CoNiGeSi (Pmc21), -3% uniaxial strain along [001], other dimensions held by DFT-PBEsol → avg. NN distance r_NN 2.261 Å, minimum distance from Ge to its nearest neighbors 2.294 Å, longest Ge bond length in the first coordination shell 2.647 Å
tetragonal MoReO₆ (P4mm, No. 99) by DFT-PBEsol (remark: without LO-TO splitting) → highest phonon wavenumber at q = 0 (without LO–TO splitting) 947 cm⁻¹